Calculated properties

DFT (r2SCAN) predicts that Si substituting for As in CuZnAs (Cmc21) (1 in 8) has a density of states within about 0.4 eV of the Fermi level of 0.105 states/eV per atom.
DFT (PBEsol) predicts that Au substituting for Ru (site 4 of 4) in Ru4Rh (P-3m1) (4.17% Au) has a density of states within about 0.4 eV of the Fermi level of 0.920 states/eV per atom.
mBEEF predicts that Co₂AgCu₂ (P3m1) has a density of states within about 0.4 eV of the Fermi level of 0.549 states/eV per atom, a spin polarisation near the Fermi level of -48.08 % and a largest spin moment on one atom of 1.923 μB.
hybrid DFT (HSE06) gives a neutral Sc-on-Ag antisite (next to 5 Ag, 3 Sc and 2 Y) in YScAg4 (Cmmm) (36-atom cell) a density of states within about 0.4 eV of the Fermi level of 0.369 states/eV per atom.
vdW-DF3-opt1 predicts that neutral Ti on the Ta site (site 2 of 3) in Ta₂TiC₃ (Pmmm) (48-atom cell) has a density of states within about 0.4 eV of the Fermi level of 0.313 states/eV per atom.
DFT (PBEsol) predicts that Al at the Ga position (next to 8 Ta) in Ta₆Ga₅ (P6₃/mmc) (1 in 20) has a density of states within about 0.4 eV of the Fermi level of 0.440 states/eV per atom.
DFT (r2SCAN) gives Sc at the Y position in SrY₂Sn₉ (P4/mmm) (1 in 4) a density of states within about 0.4 eV of the Fermi level of 0.450 states/eV per atom.
hybrid DFT (HSE06) predicts that Ti₂TaRuAl₄ (Pmm2) has a density of states within about 0.4 eV of the Fermi level of 0.472 states/eV per atom.